Calculations on HfScN$_{2}$ (P4/mmm) (3/3 superlattice) with DFT-PBE yield a B$_{0}$ of 231 GPa.